Calculated properties

We ran rev-vdW-DF2 on an ordered monolayer of the thiol C8H18S (R-SH → RS* + ½ H2, R = octyl) on bare Pd(111) surface (Γ = 4.36 molecules nm⁻², 2/cell) (remark: r2SCAN+rVV10's magnetism here may be an artefact) and found that its gauche defect count of the molecular tails is 0 per cell, its mean number of adsorbate–substrate bonds is 2.5 per molecule and its bond length ⟨r(S_mol–Pd_surf)⟩ is 2.39 Å. We ran rev-vdW-DF2 on an ordered monolayer of the carboxylic acid C5H10O2 (R-COOH → RCOO* + ½ H2, R = butyl) on bare (110)-oriented RuAl surface (Γ = 3.19 molecules nm⁻², 2/cell) (remark: r2SCAN+rVV10's magnetism here may be an artefact) and found that its gauche defect count of the molecular tails is 0 per cell, its mean number of adsorbate–substrate bonds is 2 per molecule, its bond length ⟨r(O_mol–Al_surf)⟩ is 1.90 Å and its bond length ⟨r(O_mol–Ru_surf)⟩ is 2.13 Å. When an ordered monolayer of the phosphonic acid C8H19O3P (R-PO(OH)2 → RPO3* + H2, R = octyl) on bare Ir(111) surface (Γ = 3.93 molecules nm⁻², 1/cell) is calculated with rev-vdW-DF2, the gauche defect count of the molecular tails is 0 per cell, the mean number of adsorbate–substrate bonds is 3 per molecule and the bond length ⟨r(O_mol–Ir_surf)⟩ is 2.07 Å. When an ordered monolayer of the phosphonic acid C8H19O3P (R-PO(OH)2 → RPO3* + H2, R = octyl) on bare Rh(111) surface (Γ = 4.6 molecules nm⁻², 2/cell) is calculated with rev-vdW-DF2, the gauche defect count of the molecular tails is 0 per cell, the mean number of adsorbate–substrate bonds is 3 per molecule and the bond length ⟨r(O_mol–Rh_surf)⟩ is 2.03 Å. When an ordered monolayer of the alcohol C12H26O (R-OH → RO* + ½ H2, R = dodecyl) on bare Ta(110) surface (Γ = 4.35 molecules nm⁻², 1/cell) is calculated with rev-vdW-DF2, the gauche defect count of the molecular tails is 0 per cell, the mean number of adsorbate–substrate bonds is 3 per molecule and the bond length ⟨r(O_mol–Ta_surf)⟩ is 2.22 Å. We ran rev-vdW-DF2 on an ordered monolayer of the phosphonic acid C12H27O3P (R-PO(OH)2 → RPO3H* + ½ H2, R = dodecyl) on bare WC(0001), ending in W (3.42 molecules per nm², 1 per cell) and found that its gauche defect count of the molecular tails is 0 per cell, its mean number of adsorbate–substrate bonds is 3 per molecule and its bond length ⟨r(O_mol–W_surf)⟩ is 2.28 Å. When an ordered monolayer of the carboxylic acid C12H25NO2 (R-COOH → RCOO* + ½ H2, R = 11-aminoundecyl) on bare Pt(111) surface (Γ = 3.75 molecules nm⁻², 1/cell) is calculated with rev-vdW-DF2, the gauche defect count of the molecular tails is 0 per cell, the mean number of adsorbate–substrate bonds is 2 per molecule and the bond length ⟨r(O_mol–Pt_surf)⟩ is 2.12 Å. When an ordered monolayer of the amine C4H11N (R-NH2 → RNH2*, R = butyl) on bare tetragonal SrTiO3(001), TiO2-ended (4.95 molecules per nm², 3 per cell) is calculated with rev-vdW-DF2, the gauche defect count of the molecular tails is 0 per cell, the mean number of adsorbate–substrate bonds is 1 per molecule and the bond length ⟨r(N_mol–Ti_surf)⟩ is 2.29 Å. When an ordered monolayer of the carboxylic acid C5H10O2 (R-COOH → RCOO* + ½ H2, R = butyl) on bare (100)-oriented TiC surface (Γ = 4.29 molecules nm⁻², 2/cell) is calculated with rev-vdW-DF2, the gauche defect count of the molecular tails is 0 per cell, the mean number of adsorbate–substrate bonds is 2 per molecule and the bond length ⟨r(O_mol–Ti_surf)⟩ is 2.06 Å. We ran rev-vdW-DF2 on an ordered monolayer of the carboxylic acid C12H24O3 (R-COOH → RCOO* + H*, R = 11-hydroxyundecyl, H* on a surface anion) on unpassivated (110) face of rutile-structured TiO2 (Γ = 3.49 molecules nm⁻², 2/cell) (remark: sensitive to the slab's thickness) and found that its gauche defect count of the molecular tails is 0 per cell, its mean number of adsorbate–substrate bonds is 1.5 per molecule and its bond length ⟨r(O_mol–Ti_surf)⟩ is 2.06 Å. We ran rev-vdW-DF2 on an ordered monolayer of the phosphonic acid C12H27O3P (R-PO(OH)2 → RPO3H* + ½ H2, R = dodecyl) on bare (110)-oriented NiAl surface (Γ = 3.46 molecules nm⁻², 2/cell) and found that its gauche defect count of the molecular tails is 0 per cell, its mean number of adsorbate–substrate bonds is 2 per molecule and its bond length ⟨r(O_mol–Al_surf)⟩ is 1.90 Å. We ran rev-vdW-DF2 on an ordered monolayer of the amine C18H39N (R-NH2 → RNH2*, R = octadecyl) on (001) face of bare monoclinic ZrO2 (Γ = 2.48 molecules nm⁻², 2/cell) (remark: includes a rearrangement of the surface) and found that its gauche defect count of the molecular tails is 0 per cell, its mean number of adsorbate–substrate bonds is 1 per molecule and its bond length ⟨r(N_mol–Zr_surf)⟩ is 2.37 Å.